Task: estimate the rev-vdW-DF2 result for aluminum adlayer on IrAl(110) with mixed Al/Ir termination (surface cell area 1.02 nm²) (remark: not checked against measurements).
Answer: average formation energy per adsorbate at a coverage of 1.0 nm⁻², relative to bulk Al -0.88 eV, average formation energy per adsorbate at a coverage of 3.9 nm⁻², relative to bulk Al -0.77 eV, average formation energy per adsorbate at a coverage of 9.8 nm⁻², relative to bulk Al -0.51 eV, average formation energy per adsorbate at a coverage of 11.7 nm⁻², relative to bulk Al -0.50 eV, average formation energy per adsorbate at a coverage of 13.7 nm⁻², relative to bulk Al -0.44 eV and average formation energy per adsorbate at a coverage of 15.6 nm⁻², relative to bulk Al -0.41 eV

Q: What does rev-vdW-DF2 give for an adlayer of (CH3)3CN on the Si-terminated (110) surface of Mo5Si3 (surface cell area 1.01 nm²) (remark: not checked against measurements)?
A: The coverage-dependent average formation energy per adsorbate, θ = 1.0 nm⁻², relative to CH4, NH3 and H2 in the gas phase is 1.43 eV, the coverage-dependent average formation energy per adsorbate, θ = 2.0 nm⁻², relative to CH4, NH3 and H2 in the gas phase is 1.42 eV, the coverage-dependent average formation energy per adsorbate, θ = 3.0 nm⁻², relative to CH4, NH3 and H2 in the gas phase is 1.78 eV and the coverage-dependent average formation energy per adsorbate, θ = 4.0 nm⁻², relative to CH4, NH3 and H2 in the gas phase is 2.02 eV.

Task: estimate the RPBE//rev-vdW-DF2 result for OH(ads) on RhAl(110), mixed Al–Rh termination (surface cell area 1.01 nm²) (remark: not checked against measurements; lies above a mixture of thinner and denser layers in rev-vdW-DF2).
Answer: E_form per adsorbate (mean, 5.9 nm⁻², reference states H2O(g), H2(g)) -0.25 eV and E_form per adsorbate (mean, 7.9 nm⁻², reference states H2O(g), H2(g)) -0.25 eV

Q: What does r2SCAN+rVV10//rev-vdW-DF2 give for an adlayer of atomic Mo on Si-terminated hexagonal MoSi2(10-11) (1.07 nm² cell) (remark: not checked against measurements; the surface itself rearranges; lies above a mixture of thinner and denser layers in rev-vdW-DF2)?
A: The average formation energy per adsorbate at a coverage of 3.7 nm⁻², relative to bulk Mo is 0.80 eV and the average formation energy per adsorbate at a coverage of 5.6 nm⁻², relative to bulk Mo is 0.77 eV.

Q: What does rev-vdW-DF2 give for layer of Ru adatoms on the Al-terminated (100) surface of RuAl (surface cell area 1.07 nm²) (remark: not checked against measurements; lies above a mixture of thinner and denser layers in rev-vdW-DF2)?
A: The average formation energy per adsorbate at a coverage of 3.7 nm⁻², relative to bulk Ru is 1.25 eV, the average formation energy per adsorbate at a coverage of 5.6 nm⁻², relative to bulk Ru is 1.16 eV, the average formation energy per adsorbate at a coverage of 7.4 nm⁻², relative to bulk Ru is 1.08 eV, the average formation energy per adsorbate at a coverage of 9.3 nm⁻², relative to bulk Ru is 0.98 eV, the average formation energy per adsorbate at a coverage of 14.9 nm⁻², relative to bulk Ru is 0.72 eV and the average formation energy per adsorbate at a coverage of 18.6 nm⁻², relative to bulk Ru is 0.60 eV.

Q: What does r2SCAN+rVV10//rev-vdW-DF2 give for an adlayer of atomic F on Si-terminated MnP-type RhSi(011) (axes b < a < c) (1.58 nm² cell) (remark: not checked against measurements; the surface itself rearranges; lies above a mixture of thinner and denser layers in rev-vdW-DF2; may be far too high, as forms that rebuild the surface were set aside)?
A: The E_form per adsorbate (mean, 10.1 nm⁻², F2(g) reference) is -3.87 eV.

Task: estimate the RPBE//rev-vdW-DF2 result for Al/Sc-terminated Al3Sc(111) with an adlayer of H atoms (surface cell area 1.16 nm²) (remark: not checked against measurements; the surface itself rearranges; at best metastable in rev-vdW-DF2).
Answer: E_form per adsorbate (mean, 20.7 nm⁻², H2(g) reference) 0.08 eV

Q: What does optB88-vdW//rev-vdW-DF2 give for an adlayer of acac on Co/Si-terminated CoSi2(110) (1.21 nm² cell, acac: acetylacetonate) (remark: not checked against measurements)?
A: The coverage-dependent average formation energy per adsorbate, θ = 0.8 nm⁻², relative to CH4, H2O and H2 in the gas phase is 3.37 eV, the coverage-dependent average formation energy per adsorbate, θ = 1.6 nm⁻², relative to CH4, H2O and H2 in the gas phase is 3.39 eV, the coverage-dependent average formation energy per adsorbate, θ = 2.5 nm⁻², relative to CH4, H2O and H2 in the gas phase is 3.82 eV, the coverage-dependent average formation energy per adsorbate, θ = 3.3 nm⁻², relative to CH4, H2O and H2 in the gas phase is 4.10 eV and the coverage-dependent average formation energy per adsorbate, θ = 4.9 nm⁻², relative to CH4, H2O and H2 in the gas phase is 4.67 eV.

Task: estimate the RPBE//rev-vdW-DF2 result for CHC adsorbed on Rh(211) (surface cell area 1.07 nm²).
Answer: E_form per adsorbate (mean, 7.5 nm⁻², reference states CH4(g), H2(g)) 3.13 eV

Task: estimate the rev-vdW-DF2 result for the Si-terminated ZrSi2(021) surface with an adsorbed NH layer (lattice constants c < a < b) (surface cell area 0.92 nm²) (remark: not checked against measurements; the surface itself rearranges; at best metastable in rev-vdW-DF2; may be far too high, as forms that rebuild the surface were set aside).
Answer: E_form per adsorbate (mean, 17.5 nm⁻², reference states NH3(g), H2(g)) -0.21 eV

Task: estimate the RPBE//rev-vdW-DF2 result for an adlayer of IrCp on Ir(111) (surface cell area 1.61 nm²) (remark: not checked against measurements; a forced packing, past saturation).
Answer: average formation energy per adsorbate with respect to solid Ir, CH4 gas and H2 gas, 5.6 adsorbates/nm² 8.06 eV

Task: estimate the RPBE//rev-vdW-DF2 result for an adlayer of OH on Al-terminated Al3Ti(110) (1.4 nm² cell) (remark: not checked against measurements; the surface itself rearranges; lies above a mixture of thinner and denser layers in rev-vdW-DF2).
Answer: E_form per adsorbate (mean, 6.4 nm⁻², reference states H2O(g), H2(g)) -0.94 eV and E_form per adsorbate (mean, 8.6 nm⁻², reference states H2O(g), H2(g)) -0.97 eV

Task: estimate the optB88-vdW//rev-vdW-DF2 result for an adlayer of atomic Cl on Al/Ni-terminated NiAl(110) (0.94 nm² cell) (remark: not checked against measurements).
Answer: E_form per adsorbate (mean, 1.1 nm⁻², Cl2(g) reference) -1.92 eV, E_form per adsorbate (mean, 6.4 nm⁻², Cl2(g) reference) -2.03 eV, E_form per adsorbate (mean, 8.5 nm⁻², Cl2(g) reference) -2.05 eV, E_form per adsorbate (mean, 9.6 nm⁻², Cl2(g) reference) -1.94 eV, E_form per adsorbate (mean, 10.7 nm⁻², Cl2(g) reference) -1.78 eV and E_form per adsorbate (mean, 12.8 nm⁻², Cl2(g) reference) -1.40 eV

Q: What does optB88-vdW//rev-vdW-DF2 give for an adlayer of dmap on Si-terminated NiSi2(111) (1.15 nm² cell, dmap: 1-dimethylamino-2-propoxide) (remark: not checked against measurements)?
A: The average formation energy per adsorbate at a coverage of 0.9 nm⁻², relative to gas-phase CH4, H2O, NH3 and H2 is 2.47 eV, the average formation energy per adsorbate at a coverage of 1.7 nm⁻², relative to gas-phase CH4, H2O, NH3 and H2 is 2.44 eV, the average formation energy per adsorbate at a coverage of 2.6 nm⁻², relative to gas-phase CH4, H2O, NH3 and H2 is 2.56 eV, the average formation energy per adsorbate at a coverage of 3.5 nm⁻², relative to gas-phase CH4, H2O, NH3 and H2 is 2.84 eV, the average formation energy per adsorbate at a coverage of 4.3 nm⁻², relative to gas-phase CH4, H2O, NH3 and H2 is 3.13 eV and the average formation energy per adsorbate at a coverage of 5.2 nm⁻², relative to gas-phase CH4, H2O, NH3 and H2 is 3.46 eV.

Q: What does rev-vdW-DF2 give for layer of I adatoms on the Al-terminated (110) surface of Al3Ta (surface cell area 1.4 nm²) (remark: not checked against measurements)?
A: The E_form per adsorbate (mean, 0.7 nm⁻², I2(g) reference) is -1.78 eV, the E_form per adsorbate (mean, 1.4 nm⁻², I2(g) reference) is -1.75 eV, the E_form per adsorbate (mean, 2.9 nm⁻², I2(g) reference) is -1.70 eV, the E_form per adsorbate (mean, 4.3 nm⁻², I2(g) reference) is -1.66 eV, the E_form per adsorbate (mean, 5.0 nm⁻², I2(g) reference) is -1.56 eV and the E_form per adsorbate (mean, 5.7 nm⁻², I2(g) reference) is -1.49 eV.

Q: What does RPBE//rev-vdW-DF2 give for N/Ru(0001) adlayer system with atomic N (surface cell area 1.02 nm²)?
A: The E_form per adsorbate (mean, 1.0 nm⁻², N2(g) reference) is -0.75 eV, the E_form per adsorbate (mean, 3.9 nm⁻², N2(g) reference) is -0.61 eV, the E_form per adsorbate (mean, 5.9 nm⁻², N2(g) reference) is -0.39 eV, the E_form per adsorbate (mean, 7.9 nm⁻², N2(g) reference) is -0.20 eV, the E_form per adsorbate (mean, 9.8 nm⁻², N2(g) reference) is 0.03 eV and the E_form per adsorbate (mean, 11.8 nm⁻², N2(g) reference) is 0.22 eV.

Task: estimate the rev-vdW-DF2 result for cyclopentadienyl adsorbates on cobalt (0001) (surface cell area 1.33 nm²) (remark: not checked against measurements).
Answer: E_form per adsorbate (mean, 0.8 nm⁻², reference states CH4(g), H2(g)) 4.25 eV, E_form per adsorbate (mean, 1.5 nm⁻², reference states CH4(g), H2(g)) 4.32 eV, E_form per adsorbate (mean, 2.3 nm⁻², reference states CH4(g), H2(g)) 4.37 eV and E_form per adsorbate (mean, 3.0 nm⁻², reference states CH4(g), H2(g)) 4.46 eV

Q: What does optB88-vdW//rev-vdW-DF2 give for an adlayer of atomic P on Pt(111) (1.29 nm² cell)?
A: The E_form per adsorbate (mean, 0.8 nm⁻², reference states PH3(g), H2(g)) is -2.27 eV, the E_form per adsorbate (mean, 2.3 nm⁻², reference states PH3(g), H2(g)) is -2.15 eV, the E_form per adsorbate (mean, 4.7 nm⁻², reference states PH3(g), H2(g)) is -2.03 eV, the E_form per adsorbate (mean, 5.4 nm⁻², reference states PH3(g), H2(g)) is -1.91 eV, the E_form per adsorbate (mean, 6.2 nm⁻², reference states PH3(g), H2(g)) is -1.78 eV and the E_form per adsorbate (mean, 7.0 nm⁻², reference states PH3(g), H2(g)) is -1.65 eV.

Q: What does rev-vdW-DF2 give for HCOO adsorbed on Mo(111) (surface cell area 1.2 nm²) (remark: the surface itself rearranges; a forced packing, past saturation)?
A: The coverage-dependent average formation energy per adsorbate, θ = 12.5 nm⁻², relative to H2O, CH4 and H2 in the gas phase is 1.17 eV.

Q: What does r2SCAN+rVV10//rev-vdW-DF2 give for an adlayer of SiCl on the Si-terminated (10-12) surface of TaSi2 (surface cell area 1.53 nm²) (remark: not checked against measurements; the surface itself rearranges)?
A: The coverage-dependent average formation energy per adsorbate, θ = 5.2 nm⁻², relative to SiH4, HCl and H2 in the gas phase is -1.55 eV, the coverage-dependent average formation energy per adsorbate, θ = 6.5 nm⁻², relative to SiH4, HCl and H2 in the gas phase is -1.45 eV, the coverage-dependent average formation energy per adsorbate, θ = 10.5 nm⁻², relative to SiH4, HCl and H2 in the gas phase is -1.00 eV and the coverage-dependent average formation energy per adsorbate, θ = 11.1 nm⁻², relative to SiH4, HCl and H2 in the gas phase is -0.93 eV.

Task: estimate the RPBE//rev-vdW-DF2 result for the TiSi(210) slab (bulk axes b < c < a) with a layer of C adatoms on its Si-terminated surface (surface cell area 0.97 nm²) (remark: not checked against measurements; the surface itself rearranges).
Answer: E_form per adsorbate (mean, 4.1 nm⁻², reference states CH4(g), H2(g)) 2.42 eV, E_form per adsorbate (mean, 6.2 nm⁻², reference states CH4(g), H2(g)) 2.39 eV and E_form per adsorbate (mean, 8.2 nm⁻², reference states CH4(g), H2(g)) 2.41 eV

Q: What does r2SCAN+rVV10//rev-vdW-DF2 give for layer of Nb adatoms on the Si-terminated (10-12) surface of NbSi2 (surface cell area 1.53 nm²) (remark: not checked against measurements; the surface itself rearranges; at best metastable in rev-vdW-DF2; lies above a mixture of thinner and denser layers in rev-vdW-DF2; may be far too high, as forms that rebuild the surface were set aside)?
A: The average formation energy per adsorbate at a coverage of 11.7 nm⁻², relative to bulk Nb is 0.29 eV.

Q: What does r2SCAN+rVV10//rev-vdW-DF2 give for an adlayer of MeCp on Si-terminated HfSi(210) (axes b < c < a) (surface cell area 1.07 nm²) (remark: not checked against measurements)?
A: The E_form per adsorbate (mean, 0.9 nm⁻², reference states CH4(g), H2(g)) is 5.65 eV, the E_form per adsorbate (mean, 1.9 nm⁻², reference states CH4(g), H2(g)) is 5.69 eV, the E_form per adsorbate (mean, 2.8 nm⁻², reference states CH4(g), H2(g)) is 5.95 eV and the E_form per adsorbate (mean, 3.7 nm⁻², reference states CH4(g), H2(g)) is 6.35 eV.

Task: estimate the RPBE//rev-vdW-DF2 result for an adlayer of Al(CH3) on Al-terminated θ-CuAl2(001) (1.46 nm² cell) (remark: not checked against measurements; the surface itself rearranges).
Answer: average formation energy per adsorbate with respect to solid Al, CH4 gas and H2 gas, 5.5 adsorbates/nm² 0.29 eV, average formation energy per adsorbate with respect to solid Al, CH4 gas and H2 gas, 6.8 adsorbates/nm² 0.44 eV, average formation energy per adsorbate with respect to solid Al, CH4 gas and H2 gas, 8.2 adsorbates/nm² 0.63 eV and average formation energy per adsorbate with respect to solid Al, CH4 gas and H2 gas, 8.9 adsorbates/nm² 0.76 eV

Task: estimate the r2SCAN+rVV10//rev-vdW-DF2 result for an adlayer of acac on Sc/Si-terminated ScSi(010) (axes c < a < b) (1.6 nm² cell, acac: acetylacetonate) (remark: not checked against measurements; lies above a mixture of thinner and denser layers in rev-vdW-DF2).
Answer: coverage-dependent average formation energy per adsorbate, θ = 1.3 nm⁻², relative to CH4, H2O and H2 in the gas phase 2.73 eV and coverage-dependent average formation energy per adsorbate, θ = 1.9 nm⁻², relative to CH4, H2O and H2 in the gas phase 2.67 eV

Task: estimate the r2SCAN+rVV10//rev-vdW-DF2 result for NH adsorbed on Ni(111) (surface cell area 0.85 nm²) (remark: not checked against measurements; a forced packing, past saturation).
Answer: E_form per adsorbate (mean, 16.5 nm⁻², reference states NH3(g), H2(g)) 0.98 eV

Task: estimate the rev-vdW-DF2 result for an adlayer of NH2 on the Si-terminated (110) surface of Mo3Si (surface cell area 1.35 nm²) (remark: not checked against measurements; the surface itself rearranges; at best metastable in rev-vdW-DF2).
Answer: E_form per adsorbate (mean, 15.5 nm⁻², reference states NH3(g), H2(g)) -0.05 eV

Q: What does r2SCAN+rVV10//rev-vdW-DF2 give for the Ni/Si-terminated NiSi(010) surface with an adsorbed CHC layer (lattice constants b < a < c) (surface cell area 1.16 nm²) (remark: not checked against measurements; the surface itself rearranges)?
A: The E_form per adsorbate (mean, 1.7 nm⁻², reference states CH4(g), H2(g)) is 2.75 eV, the E_form per adsorbate (mean, 3.5 nm⁻², reference states CH4(g), H2(g)) is 2.77 eV, the E_form per adsorbate (mean, 4.3 nm⁻², reference states CH4(g), H2(g)) is 2.96 eV, the E_form per adsorbate (mean, 6.1 nm⁻², reference states CH4(g), H2(g)) is 3.26 eV, the E_form per adsorbate (mean, 6.9 nm⁻², reference states CH4(g), H2(g)) is 3.35 eV and the E_form per adsorbate (mean, 8.7 nm⁻², reference states CH4(g), H2(g)) is 3.65 eV.

Task: estimate the rev-vdW-DF2 result for the CH3CH(CH3)O adsorbate layer on the Si termination of C49-TiSi2(021) (axis convention a < c < b) (surface cell area 1.36 nm²) (remark: not checked against measurements).
Answer: coverage-dependent average formation energy per adsorbate, θ = 5.2 nm⁻², relative to CH4, H2O and H2 in the gas phase 1.08 eV and coverage-dependent average formation energy per adsorbate, θ = 5.9 nm⁻², relative to CH4, H2O and H2 in the gas phase 1.30 eV

Q: What does optB88-vdW//rev-vdW-DF2 give for an adlayer of CH3O on Co/Si-terminated CoSi(100) (1.17 nm² cell) (remark: not checked against measurements; the surface itself rearranges; at best metastable in rev-vdW-DF2; may be far too high, as forms that rebuild the surface were set aside)?
A: The coverage-dependent average formation energy per adsorbate, θ = 12.8 nm⁻², relative to CH4, H2O and H2 in the gas phase is 1.22 eV.

Q: What does r2SCAN+rVV10//rev-vdW-DF2 give for an adlayer of TiCp on N/Ti-terminated TiN(100) (1.34 nm² cell) (remark: not checked against measurements; lies above a mixture of thinner and denser layers in rev-vdW-DF2; may be too high, as it was run without spin)?
A: The average formation energy per adsorbate with respect to solid Ti, CH4 gas and H2 gas, 1.5 adsorbates/nm² is 5.12 eV.

Task: estimate the r2SCAN+rVV10//rev-vdW-DF2 result for Br/W(110) adlayer system with atomic Br (surface cell area 1.14 nm²).
Answer: E_form per adsorbate (mean, 0.9 nm⁻², Br2(g) reference) -2.95 eV, E_form per adsorbate (mean, 2.6 nm⁻², Br2(g) reference) -2.96 eV, E_form per adsorbate (mean, 3.5 nm⁻², Br2(g) reference) -2.97 eV, E_form per adsorbate (mean, 5.3 nm⁻², Br2(g) reference) -2.88 eV, E_form per adsorbate (mean, 7.0 nm⁻², Br2(g) reference) -2.71 eV and E_form per adsorbate (mean, 7.9 nm⁻², Br2(g) reference) -2.58 eV